Computed values

amorphous In-Zn-O with In:Zn = 1:3, Zn atom (neighbours O at 1.93, 1.97, 2.06 and 2.09 Å; nearest metal Zn at 3.01 Å; 2.94 Å from the defect) at an O vacancy (charge +2; the missing O was bonded to 4 Zn; nearest metals Zn at 1.5 Å, Zn at 1.9 Å, Zn at 2.8 Å, Zn at 2.9 Å and Zn at 3.0 Å) by LAK ΔSCF on r²SCAN geometries (remark: not checked against measurements; a learned potential made the glass; includes a lasting rearrangement of the glass; without the cell's charged background, about 0.2 eV higher per unit of positive charge) => XPS chemical shift ΔEb of the Zn 2p level relative to its mean in the defect-free film 0.18 eV
quartz (SiO₂) in P3₂21, vacancy–P defect pair (Va_Si–P_Si), net spin 1 μB at charge -2 and 0 μB at charge -3, in a metastable form at charge -2 by DD-r²SCAN (remark: one charge is never the lowest (negative U); an unsure charge correction) => total mass-weighted distortion ΔQ (-2/-3) 3.89 amu^½ Å, maximum atomic displacement between charge states -2 and -3 0.32 Å
alpha-Al2O3 in R-3c, Hf on Al's site next to Zr on Al's site, charge -2, atom: Zr with 6 O at 2.13 to 2.26 Å, 1 Hf at 2.52 Å and 1 Al at 2.70 Å, part of the defect by HSE06 ΔSCF on r²SCAN geometries (remark: such values missed their lab check, which had only other elements) => ΔEB(Zr 3d) relative to Zr_Al (q = +1) -6.82 eV
amorphous In-Zn-O with In:Zn = 1:5, O atom (neighbours Zn at 1.88 Å (which has 4 O), Zn at 1.98 Å (4 O), Zn at 2.12 Å (4 O), In at 2.30 Å (6 O)), defect-free, quenched sample 3, 1 eV broadening, energy scale calibrated to ZnO's measured peak by r²SCAN with a full core hole (remark: such values missed their lab check; a learned potential made the glass) => photon energy at which the O K-edge absorption cross section first reaches 0.25 Mb 531.48 eV, spectral centroid Ec of the oxygen K-edge absorption in the range 528 to 548 eV 538.61 eV, position of the 1st of 4 absorption peaks at the O K edge 534.1 eV, energy position of oxygen K-edge XANES peak 2 of 4 536.9 eV, O K-edge photoabsorption peak location (no. 3 of 4) 541.0 eV, O K-edge NEXAFS peak position (4th of 4) 544.9 eV
monoclinic HfO₂ in P2₁/c, Y–Ti defect pair (Y_Hf–Ti_Hf), charge -1, atom: O with 1 Ti at 1.82 Å, 1 Hf at 2.15 Å and 1 Y at 2.24 Å, 1.8 Å from the defect by DFT-r2SCAN => QTAIM atomic charge of O in the ground state -1.21 e, Δq_Bader(O) relative to the pristine bulk 0.08 e
PtAl₂ in Fm3̄m, substrate-free layer, 0.63 nm thick, parallel to the (110) plane, 3 atomic layers, 300 K, current along [1-10] by RPBE on rescaled r²SCAN geometries (remark: not checked against measurements) => ballistic Landauer conductance per width 5.90 G₀/nm, G_ballistic/A 0.721 ×10¹⁵ S/m², Sharvin conductance per unit area relative to the bulk value 0.833, fraction of bulk conductivity at the same constant scattering time 0.603
N adatom on clean Ag(111), coverage 0.87 per nm² by rev-vdW-DF2 => shortest adsorbate–surface N–Ag distance 2.07 Å
reaction Ru(cyclo[C(C(CH3)2)CHCHC(CH3)CHCH])(chd)* → Ru(chd)* + cyclo[C(C(CH3)2)CHCHC(CH3)CHCH]* on Ru(10-11), chd: 1,3-cyclohexadiene by r²SCAN+rVV10//rev-vdW-DF2 (remark: the same calculation in rev-vdW-DF2 missed its lab check; an adsorbate's ring lies on the surface, and has nearly left its metal; the saddle has no imaginary mode on a rigid slab; the barrier may be too low, as DFT didn't follow the whole path) => transition-state energy relative to the adsorbed reactant 0.65 eV
beta-Ga₂O₃(010) bearing 5.8 terminal OH/nm² and 5.8 bridging OH/nm², etch step *Ga + *OH + HI(g) → *Ga-I + H2O(g) (HI turning OH into H2O), 1.37 nm² cell by RPBE//r²SCAN+rVV10 (remark: not checked against measurements; a barrierless path may exist; a better way to the gas may need less; a higher saddle may lie on the way; the saddle covers only a later part of the step) => overall reaction barrier, taken as the greatest climb from any state to a later one on the energy profile including desorption 0.57 eV
hydroxylated hexagonal La₂O₃(0001) with a surface OH concentration of 10.0 × 10¹⁴ cm⁻², surface O atom (bonded to 3 La, and to Zr of the adsorbate; 0.1 Å below the adsorbate-free surface's top heavy atom) beside the adsorbed product of the step O-H* + O-Zr(C5H5)(NMe2)2* → (O)2Zr(C5H5)(NMe2)* + HNMe2 (earlier: ZrCp(NMe2)3 binds at O-H and loses NMe2 as HNMe2), coverage 0.83 per nm² by PBEsol ΔSCF on r²SCAN+rVV10 geometries (remark: its lab check passed, but had no case like this; one of several forms of this termination; the surface is metastable, as it has a lower form; the product may have lower forms; a little less sure, as it converged slowly) => O 1s core-level binding energy (CLBE, from the surface's pre-adsorption vacuum level, aligned to one measured peak) 532.82 eV
a-InGaZnO (In:Ga:Zn = 1:1:2), Ga atom (neighbours O at 1.84, 1.84, 1.88 and 2.11 Å; H at 1.90 Å; nearest metal Zn at 2.94 Å; 1.9 Å from the defect) at an O vacancy holding one H (charge 0; as H on metal; the missing O was bonded to 1 In, 1 Ga and 2 Zn; nearest metals In at 1.6 Å, Zn at 2.3 Å, Zn at 2.4 Å, Ga at 2.4 Å and Ga at 3.5 Å) by HSE06 on r²SCAN geometries (remark: a learned potential made the glass; this form is never the stable one in HSE06) => s-projected atomic spin population (PAW sphere) 0.005 electrons, atomic p spin population (PAW sphere) 0.015 electrons, nd↑ − nd↓ in the atom's PAW sphere 0.009 electrons
wurtzite GaN in P63mc, Mn on Ga's site next to interstitial F, charge 0, spin 3/2, about Cs symmetry, nucleus: Ga with 4 N at 1.94 to 1.98 Å, 3.22 Å from the atom with the most spin, mean of 2 alike by PBEsol on HSE06 geometries (remark: the isotropic part lacks core polarization) => isotropic hyperfine parameter a(⁶⁹Ga) 21.4 MHz, anisotropic part (A∥ − a_iso)/2 of the ⁶⁹Ga hyperfine interaction 1.48 MHz
monoclinic ZrO2 in P21/c, Ta migration by the interstitial mechanism, path: the lowest for long-range travel along one line, charge +2 by DFT-r2SCAN (remark: a rival form or path lies close; the supercell may bias an open shell's anisotropy; not checked against measurements) => dE_m/dε for in-plane biaxial strain, (001) plane (ε > 0 in tension) -104 meV/%, dE_m/dε (uniaxial stress ∥ [100], tensile ε > 0) 24 meV/%
NbC in Fm3̄m, Zn diffusion by exchange with a vacancy, on C's site, paired with a vacancy of C by DFT-r2SCAN => QB(Zn, TS) from Bader charge analysis -0.53 e, transition-state zinc magnetic moment 0 Bohr magnetons, transition-state relaxation volume 14.5 Å³, nearest zinc-carbon distance at the transition state 2.03 Å, nearest zinc-niobium distance at the transition state 2.43 Å
elementary step SiCl₄* → SiCl₃* + Cl* on the Si termination of TaSi₂(101̄2) at 6.5 nm⁻² Br precoverage, 1.53 nm² cell by harmonic transition-state theory on rev-vdW-DF2 (remark: this method missed its lab check on clean surfaces' barriers; the barrier may be too high, as the path starts above the reactants' lowest state; the layer rearranges into a higher form than its reference, and a lower one may exist; DFT didn't follow the whole path; may be too fast, as any rise to the separated fragments isn't counted) => log₁₀ of the forward rate constant kf (s⁻¹) at 200 °C -11.6, log₁₀ of the forward rate constant kf (s⁻¹) at 300 °C -7.5, log₁₀ of the forward rate constant kf (s⁻¹) at 400 °C -4.6, common logarithm of the reaction probability per surface collision from the gas phase at 300 °C, layer blocking not included -20.5
NH-terminated TiN(111) (1 ML of NH on the sites of the next N layer), I atom (no bond to the surface; accepting 3 H bonds from N; one of 2 alike) of reacted SiH2I2 (split into SiH2 (on N) and 2 × I (with no bond to the surface)), coverage 1.08 per nm² by r²SCAN ΔSCF on r²SCAN+rVV10 geometries (remark: its lab check passed, but had no case like this; an idealized termination; other products may be lower; a charge-transfer final state, so the main line may lie higher) => EB(I 3d5/2) (EF = 0, calibrated to one experimental line) 617.73 eV
InAl3P4 in P-43m, Ag on In's site, an ordered alloy by DD-RSH-CAM => highest thermodynamically stable charge state 1 e, minimum stable charge state -2 e
Ru diffusion along the coincidence interface of Mo(110) with Ti-terminated TiN(111), matched at 14:13 surface cells, rotated by 0.8°, TiN strained by 0.2% and -2.7% by DFT-r2SCAN (remark: this method missed its lab check; an idealized interface) => energy difference between substitutional Ru and the most stable state of Ru there 0.00 eV, relative stability of the Ru_Mo–V_Mo pair (energy above the most stable Ru state there) 2.58 eV, energy of the Ru interstitial/interstitialcy relative to the lowest-energy Ru configuration there 3.81 eV
polar orthorhombic (Pca21) HfO2 with Ce on 12.5% of the cation sites, (111) film at 0% biaxial strain, one quasi-random Hf28Ce4O64 cell, uniform polarization reversal through the tetragonal structure by DFT (LDA) (remark: not checked against measurements) => polarisation switching barrier 50.3 meV per formula unit, ΔE between final and initial polarization states, E_final − E_initial, with dopants kept on their original sites 3.7 meV per formula unit, c-axis spontaneous polarization, half the polarization change on switching 50.6 μC/cm2
dimerized Si(100)-(2×1) slab with one Si–NH₂ and one Si–H bond per dimer (all Si–NH₂ on the same side of the row), band of the antisymmetric N-H stretch of NH2 bonded to Si (2 modes per cell) at the reacting site before the step N-H* + Hf(NEtMe)4 → N-Hf(NEtMe)3* + HNEtMe, 1.2 nm² cell by DFT-PBEsol (remark: not checked against measurements; rough, from few k-points) => absolute IR intensity A per cell (E ∥ surface, both directions summed) 130 km/mol
reaction AlCpCl2* → AlCl2* + (Cp)* on Al-terminated Ni2Al3(10-11) by RPBE//rev-vdW-DF2 (remark: this method puts whole depositions too far uphill) => energy of reaction with all species adsorbed separately -0.16 eV
one Sc atom on suspended graphene with a V2 defect whose 4 dangling-bond atoms are exchanged alternately for N and O, at the transition state for passing through by r²SCAN+rVV10 => normal distance to the central plane of the 2D layer 0.07 Å, Bader charge on the Sc atom 1.63 e, shortest Sc-N distance 2.00 Å, shortest Sc-O distance 2.03 Å, shortest Sc-C distance 2.53 Å, E_def of the sheet 1.26 eV
decomposition of surface-bound SiH₃Cl to surface-bound SiH₂Cl and H on Si-terminated MnP-type RhSi(011) (b < a < c) bearing a F precoverage of 15.2 per nm², 1.58 nm² cell by r²SCAN+rVV10//rev-vdW-DF2 (remark: the same calculation in rev-vdW-DF2 missed its lab check on clean surfaces' barriers; the surface itself rearranges; the layer rearranges into a lower form than its reference; an adsorbed state may be short-lived; the layer has a lower arrangement that the search missed; counts from the reactant's rearranged layer; the top may be too high, as its layer is in a higher form than the reactant's; may include a further rebuilding of the surface; the layer is metastable; a lower path, on which other bonds change too, may exist; only an estimate, as no saddle converged; a reactant or product has no intact minimum) => transition-state energy relative to the adsorbed reactant 1.67 eV
BAs in F4̄3m, in biaxial tension in (100), equal strains in the plane, free along its normal by RPBE => mean in-plane Cauchy stress at a biaxial strain of 12% 21.7 GPa, mean in-plane Cauchy stress at a biaxial strain of 14% 23.4 GPa, mean in-plane Cauchy stress at a biaxial strain of 16% 24.6 GPa, mean in-plane Cauchy stress at a biaxial strain of 18% 25.5 GPa, mean in-plane Cauchy stress at a biaxial strain of 20% 26.1 GPa, mean in-plane Cauchy stress at a biaxial strain of 22% 26.5 GPa
diamond-cubic Ge in Fd3̄m, F–vacancy defect pair (Fᵢ–Va_Ge), at the measured lattice, charge 0, spin 1/2, about Cs symmetry, nucleus: Ge with 4 Ge at 2.45 Å, 4.0 Å from the atom with the most spin by PBEsol on HSE06 geometries (remark: sensitive to the k-mesh) => Voronoi spin population of the atom 0.042 electrons
amorphous In-Ga-O with In:Ga = 3:1, O atom (neighbours Ga at 1.84 Å (which has 5 O), Ga at 2.01 Å (6 O), In at 2.14 Å (5 O), In at 2.33 Å (5 O); 2.84 Å from the defect) at an O vacancy holding one H (charge +1; as H on metal; the missing O was bonded to 4 In; nearest metals In at 2.2 Å, In at 2.4 Å, In at 2.6 Å, In at 2.7 Å and Ga at 2.9 Å) by LAK on r²SCAN geometries (remark: such values missed their lab check; a learned potential made the glass) => ¹⁷O C_Q 2.56 MHz, electric field gradient asymmetry parameter 0.34
NiSi in Pnma, free-standing 1.11 nm thick (001) film, 16 atomic layers, both faces Si-terminated and cut 0.59 Å above the next Ni layer, with 5.9 N atoms/nm² adsorbed in an ordered layer on the top face by PBEsol on rescaled r²SCAN geometries => Fermi-level DOS normalized per conductor atom 0.457 states/(eV atom)
GaN in the flat-layer P6_3/mmc-type hexagonal structure (planarity imposed), with Ca on 8.33% and Zr on 8.33% of cation sites, clamped to the wurtzite phase's (0001) plane at 0% biaxial strain, one quasi-random Ga40Ca4Zr4N48 cell by DFT-r2SCAN (remark: not checked against measurements) => lattice constant a 3.273 Å, c 5.069 Å
rutile (TiO₂), Ru replacing Ti, charge 0, spin 1, about D2h symmetry, nucleus: O with 3 Ti at 1.94 to 1.98 Å, 4.58 Å from the atom with the most spin, mean of 8 alike by r²SCAN on HSE06 geometries (remark: in a test radical the isotropic part was over 25% off the all-electron value) => isotropic part of the ¹⁷O hyperfine tensor -0.20 MHz, axial component of the ¹⁷O hyperfine tensor, (A∥ − A_iso)/2 -0.29 MHz
amorphous In-Ga-Zn oxide (In:Ga:Zn = 2:1:1), O atom (bonded to 4 In; 2.70 Å from the defect) at an O vacancy holding two H (charge +2; as one H on metal and a hydroxyl; the missing O was bonded to 1 In, 2 Ga and 1 Zn; nearest metals Ga at 1.7 Å, Zn at 2.0 Å, In at 2.2 Å, Ga at 2.9 Å and In at 3.8 Å) by HSE06 on r²SCAN geometries (remark: such values missed their lab check; a learned potential made the glass) => ¹⁷O C_Q -1.51 MHz
Al₃Nb in I4/mmm, vacancy–N defect pair (Va_Al–Nᵢ), vacancy on the 4d Al site, D022 structure by r²SCAN + defect scattering theory (remark: not checked against measurements; only the initial slope, as a whole at.% may add far less) => direction-averaged residual resistivity per atomic percent in the dilute limit 211 μΩ cm per at.%, dilute-limit defect resistivity per at.% for current along a 231 μΩ cm per at.%, c-axis residual resistivity per atomic percent in the dilute limit 172 μΩ cm per at.%
MgZn7Se8 in F-43m, Re on Mg's site, an ordered alloy by r²SCAN with HSE06 band edges (remark: a further charge may be stable) => minimum stable charge state 0.00 e